Calculated properties

MoV₄ [P1̄, triclinic]; WC; density of states within about 0.4 eV of the Fermi level: 1.344 states/eV per atom
ordered Ta₀.₅Nb₀.₅Mo₄ [P1̄, triclinic]; hybrid DFT (HSE06); density of states within about 0.4 eV of the Fermi level: 0.386 states/eV per atom; highest zone-centre vibration of the computed cell: 276.4 cm⁻¹
La₃SbBiAs [C2/c, monoclinic]; HISS+SOC; density of states within about 0.4 eV of the Fermi level: 0.111 states/eV per atom
HfPt₅ [P2/m, monoclinic]; r2SCAN+rVV10; density of states within about 0.4 eV of the Fermi level: 0.704 states/eV per atom